Simulation summary

Calculations on HgSn4S5 [I4/mmm] (on the lattice of PbSn4S5) with DFT-PBEsol yield an average distance from each atom to its closest neighbor of 2.826 Å and an average Hg-site bond length (6 nearest neighbors) of 2.904 Å. Calculations on In4GaAlSb6 [Cm] with PET-MAD-S 1.6 (machine-learned potential) (remark: without LO-TO splitting) yield a highest-frequency Γ mode without LO–TO splitting of 296 cm⁻¹. With vdW-DF-C09, we obtain for antifluorite dilithium selenide a hole effective mass (harmonic mean over directions) of 0.597 mₑ. Calculations on Sn2SSe [P21/m] with DFT (LDA) (remark: doubtful) yield a hole effective mass (harmonic mean over directions) of 0.412 mₑ. Calculations on a sheet of MoSe2 with DFT-PBE (remark: doubtful) yield an average electron effective mass of 0.55 mₑ. With DFT-PBE, we obtain for FeCoMn2B4 [Pm] a magnetic moment per atom of 0.6 μB per atom. Calculations on Hf3CN2 [P2/m] with PET-OMAD-S (machine-learned potential) yield a volume of 12 Å³ per atom. With HSE06@PBE, we obtain for a sheet of PbBi2Se4 (+2% uniaxial strain in its plane, at right angles to a shortest lattice vector) a calculated direct band gap of 1.527 eV. With PW91, we obtain for In4PAs3 [P-4m2] a calculated energy band gap of 0.0 eV. With DFT-PBEsol, we obtain for FePt3Si4 [R3] a mean density of states in a window of roughly ±0.2 eV centred on EF of 0.441 states/eV per atom. Calculations on Al3InN4 [I4/mmm] (+2.4% uniaxial strain along [001], other dimensions held) with DFT (r2SCAN) yield a calculated energy band gap of 2.7 eV. With DFT-PBE, we obtain for Cd5S2SeTe2 [I-4m2] a lowest zone-centre optic mode frequency (negative when imaginary) of 28.19 cm⁻¹.